Simulation summary

PtAu4Mg4 (I4/mmm); PET-MAD-S 1.6 (machine-learned potential); mean atomic volume 17 A^3/atom
Mg3Hg3S4Se2 (P3m1); PET-OMAD-S (machine-learned potential); mean atomic volume 25 A^3/atom
2H-niobium(IV) sulfide (P63/mmc), +1.5% uniaxial strain along [1-100], other dimensions held; r²SCAN+D3(BJ); N(E) within ~0.2 eV of E_F 0.911 states/eV per atom; strain energy per atom 2.261 meV/atom; σ_uniaxial (tensile > 0) 2.735 GPa
metallic silver, +1.5% biaxial strain in the (111) plane; MACE-MPA-0 (machine-learned potential); strain energy per atom 3.399 meV/atom; direction-averaged in-plane stress σ_ip (positive for tension) 1.917 GPa
Rb2InGaAs2O (Cm); WC; electron effective mass 0.14 m_e
LaInHgS3 (Cmcm), +0.5% uniaxial strain along [100]; DFT (PBEsol); hole effective mass (harmonic mean over directions) 0.515 m_e; strain energy per atom 0.054 meV/atom; σ_uniaxial (tensile > 0) 0.143 GPa
ZnAuAg3 (P1); hybrid DFT (HSE06) (remark: doubtful: it includes the strain energy of another functional's geometry); energy measured from that of the Cm ordering with an unlike-pair fraction of 100% 15.00 meV/atom
Be2Ge2PSbAs2 (P1), P1 order with 58% unlike pairs; hybrid DFT (HSE06) (remark: doubtful: it includes the strain energy of another functional's geometry); E − E(C2 ordering) 29.19 meV/atom